Computed values

Formula & Space group & Functional & Result & observed \\
\hline
rhombohedral Mg$_4$Hf$_3$Zr$_9$C$_3$N$_{13}$ & R3m & r2SCAN meta-GGA & theoretical density 7.35 g/cm³; signed distance to the hull of all other phases (positive above) -1 meV atom⁻¹; cohesive energy E$_c$ 6.73 eV atom⁻¹; density of states at the Fermi energy 0.13 per eV per atom & - \\
tetragonal ZnSb$_2$ & P4$_3$2$_1$2 & r2SCAN+rVV10 & theoretical density 6.39 g/cm³; cohesive energy E$_c$ 2.41 eV atom⁻¹ & - \\
orthorhombic Tl$_2$HgS$_4$ & P2$_1$2$_1$2$_1$ & r2SCAN+rVV10 & theoretical density 6.84 g/cm³; signed distance to the hull of all other phases (positive above) 35 meV atom⁻¹; cohesive energy E$_c$ 2.77 eV atom⁻¹ & - \\
orthorhombic silicon(IV) sulfide & Pna2$_1$ & r2SCAN+rVV10 & theoretical density 2.38 g/cm³; signed distance to the hull of all other phases (positive above) 33 meV atom⁻¹; cohesive energy E$_c$ 4.38 eV atom⁻¹ & SiS2 (Ibam): cohesive energy 4.21 eV per atom (heats of formation); SiS2 (orthorhombic, Ibam): density 2.02 g/cm³ \\
tetragonal CuNi$_3$O$_4$ & I4/mmm & r2SCAN+U & theoretical density 6.83 g/cm³; signed distance to the hull of all other phases (positive above) 53 meV atom⁻¹ & - \\
orthorhombic beta-lithium aluminium oxide & - & r2SCAN meta-GGA & theoretical density 2.72 g/cm³; signed distance to the hull of all other phases (positive above) 6 meV atom⁻¹; cohesive energy E$_c$ 5.67 eV atom⁻¹ & density 2.685 g/cm³ (β, orthorhombic) \\
Cs2SrGeO4 & P21/c & r2SCAN meta-GGA & theoretical density 5.02 g/cm³; signed distance to the hull of all other phases (positive above) -28 meV atom⁻¹; cohesive energy E$_c$ 4.52 eV atom⁻¹ & - \\
orthorhombic SrDy$_2$O$_4$ & Pnma & r2SCAN meta-GGA & theoretical density 7.76 g/cm³; signed distance to the hull of all other phases (positive above) -10 meV atom⁻¹ & - \\
tetragonal ZnAl$_2$SiAs$_4$ & I-4 & r2SCAN+rVV10 & theoretical density 4.23 g/cm³; signed distance to the hull of all other phases (positive above) 17 meV atom⁻¹; cohesive energy E$_c$ 3.70 eV atom⁻¹ & - \\
MgZnAsI & P-3m1 & r2SCAN meta-GGA & theoretical density 4.80 g/cm³; signed distance to the hull of all other phases (positive above) 6 meV atom⁻¹; cohesive energy E$_c$ 2.55 eV atom⁻¹ & - \\
tetragonal Sr$_2$LaMgIr & P4/mmm & r2SCAN meta-GGA & theoretical density 5.05 g/cm³; signed distance to the hull of all other phases (positive above) 100 meV atom⁻¹; cohesive energy E$_c$ 3.56 eV atom⁻¹; density of states at the Fermi energy 0.62 per eV per atom & - \\
ScZr2Ti3CuTe2 & Amm2 & r2SCAN+rVV10 & theoretical density 6.59 g/cm³; signed distance to the hull of all other phases (positive above) 28 meV atom⁻¹; cohesive energy E$_c$ 5.03 eV atom⁻¹; density of states at the Fermi energy 0.72 per eV per atom & - \\
Pd4H3 & Cmmm & r2SCAN meta-GGA & theoretical density 10.65 g/cm³; signed distance to the hull of all other phases (positive above) 41 meV atom⁻¹; cohesive energy E$_c$ 3.40 eV atom⁻¹; density of states at the Fermi energy 0.25 per eV per atom & - \\
tetragonal BaIr$_2$P$_2$ & I4/mmm & r2SCAN meta-GGA & theoretical density 9.70 g/cm³; signed distance to the hull of all other phases (positive above) 28 meV atom⁻¹; cohesive energy E$_c$ 5.59 eV atom⁻¹; density of states at the Fermi energy 0.49 per eV per atom & - \\
tetragonal ordered Ga$_2$Sn$_{0.5}$Ge$_{0.5}$Te & I-42m & r2SCAN+rVV10 & theoretical density 5.42 g/cm³; signed distance to the hull of all other phases (positive above) 35 meV atom⁻¹; cohesive energy E$_c$ 3.26 eV atom⁻¹ & - \\
tetragonal Be$_{18}$Si$_5$C$_{14}$ & P-4m2 & r2SCAN meta-GGA & theoretical density 2.74 g/cm³; signed distance to the hull of all other phases (positive above) 30 meV atom⁻¹; cohesive energy E$_c$ 5.62 eV atom⁻¹ & - \\
LaAcSb2 & R-3m & r2SCAN meta-GGA & theoretical density 6.77 g/cm³; signed distance to the hull of all other phases (positive above) 5 meV atom⁻¹; cohesive energy E$_c$ 4.66 eV atom⁻¹; density of states at the Fermi energy 0.03 per eV per atom & - \\
hexagonal V$_4$CN$_3$ & P-6m2 & r2SCAN meta-GGA & theoretical density 6.19 g/cm³; signed distance to the hull of all other phases (positive above) 112 meV atom⁻¹; cohesive energy E$_c$ 6.14 eV atom⁻¹; density of states at the Fermi energy 0.44 per eV per atom & - \\
cubic LiAuIn$_2$ & Fm-3m & r2SCAN+rVV10 & theoretical density 9.42 g/cm³; signed distance to the hull of all other phases (positive above) 76 meV atom⁻¹; cohesive energy E$_c$ 2.99 eV atom⁻¹; density of states at the Fermi energy 0.25 per eV per atom & - \\
BaPd3Au2 & P6/mmm & r2SCAN meta-GGA & theoretical density 11.47 g/cm³; signed distance to the hull of all other phases (positive above) -10 meV atom⁻¹; cohesive energy E$_c$ 4.04 eV atom⁻¹; density of states at the Fermi energy 0.48 per eV per atom & - \\
orthorhombic aurous iodide & Cmcm & r2SCAN+D4 & theoretical density 7.77 g/cm³; signed distance to the hull of all other phases (positive above) 43 meV atom⁻¹ & AuI (tetragonal, P42/ncm): density 8.25 g/cm³ \\
PtGeIrAsS2 & Pca21 & r2SCAN+rVV10 & theoretical density 10.00 g/cm³; signed distance to the hull of all other phases (positive above) 1 meV atom⁻¹; cohesive energy E$_c$ 5.20 eV atom⁻¹ & - \\
Cu2ZnGeTe3S & Cm & r2SCAN+rVV10 & theoretical density 5.78 g/cm³; signed distance to the hull of all other phases (positive above) 61 meV atom⁻¹; cohesive energy E$_c$ 3.34 eV atom⁻¹; density of states at the Fermi energy 0.01 per eV per atom & - \\
orthorhombic IrGe & Pnma & r2SCAN meta-GGA & theoretical density 14.05 g/cm³; signed distance to the hull of all other phases (positive above) -16 meV atom⁻¹; cohesive energy E$_c$ 5.82 eV atom⁻¹; density of states at the Fermi energy 0.52 per eV per atom & - \\
orthorhombic FeSeS & Pbca & r2SCAN+rVV10 & theoretical density 6.32 g/cm³; signed distance to the hull of all other phases (positive above) 51 meV atom⁻¹; cohesive energy E$_c$ 3.97 eV atom⁻¹ & - \\
triclinic SnTa$_2$MoSe$_3$S$_3$ & P-1 & r2SCAN meta-GGA & theoretical density 6.88 g/cm³; signed distance to the hull of all other phases (positive above) 11 meV atom⁻¹; cohesive energy E$_c$ 5.05 eV atom⁻¹ & - \\
hexagonal Y$_2$AgGe$_3$ & P-6m2 & r2SCAN meta-GGA & theoretical density 6.50 g/cm³; signed distance to the hull of all other phases (positive above) 112 meV atom⁻¹; cohesive energy E$_c$ 4.38 eV atom⁻¹; density of states at the Fermi energy 0.38 per eV per atom & - \\
Ni2P2O7 & Fdd2 & r2SCAN+U & theoretical density 4.11 g/cm³; signed distance to the hull of all other phases (positive above) 26 meV atom⁻¹ & Ni2P2O7 (β, C2/m): density 4.1698 g/cm³ (single crystal, 853 K, X-ray density, high-temperature Weissenberg X-ray) \\
orthorhombic HgAsP & C222$_1$ & r2SCAN+rVV10 & theoretical density 7.15 g/cm³; signed distance to the hull of all other phases (positive above) 27 meV atom⁻¹; cohesive energy E$_c$ 2.42 eV atom⁻¹ & - \\
Na4Cu2TiGeO8 & P-1 & r2SCAN+U & theoretical density 4.65 g/cm³; signed distance to the hull of all other phases (positive above) 53 meV atom⁻¹ & - \\
triclinic Al$_2$Ge$_2$O$_7$ & P-1 & r2SCAN meta-GGA & theoretical density 5.18 g/cm³; signed distance to the hull of all other phases (positive above) 33 meV atom⁻¹; cohesive energy E$_c$ 5.64 eV atom⁻¹ & - \\
tetragonal AlSnNbO$_6$ & P4$_2$nm & r2SCAN meta-GGA & theoretical density 5.68 g/cm³; signed distance to the hull of all other phases (positive above) 51 meV atom⁻¹; cohesive energy E$_c$ 5.98 eV atom⁻¹ & - \\